crystal; functional; remark; log10 of an upper bound on the rate constant in cm³ molecule⁻¹ s⁻¹ (100 °C, high-pressure limit); log10 of an upper bound on the rate constant in cm³ molecule⁻¹ s⁻¹ (200 °C, high-pressure limit); log10 of an upper bound on the rate constant in cm³ molecule⁻¹ s⁻¹ (300 °C, high-pressure limit); log10 of an upper bound on the rate constant in cm³ molecule⁻¹ s⁻¹ (400 °C, high-pressure limit)
exchange reaction TaBr5(g) + BH3(g) → TaHBr4(g) + BH2Br(g); collision-limit rate theory on r2SCAN-D4//ωB97X-D3(BJ); "not checked against measurements; no saddle was found, and the real rate may be far lower"; -11.6; -10.8; -10.3; -10.0